- BaLi$_2$Si (space group Pmmn), r2SCAN structure, axes a < c < b: r²SCAN + Boltzmann transport with a constant mean free path (remark: not checked against measurements; its Fermi surface is small, so slight doping could change this greatly) transverse orbital magnetoresistance Δρ/ρ (averaged over three axes, with field times mean free path at 100 T nm) 2.0 %, transverse orbital magnetoresistance Δρ/ρ (averaged over three axes, with field times mean free path at 1000 T nm) 93 %, longitudinal orbital magnetoresistance Δρ/ρ (averaged over three axes, with field times mean free path at 100 T nm) 0.27 %, longitudinal orbital magnetoresistance Δρ/ρ (averaged over three axes, with field times mean free path at 1000 T nm) 2.1 %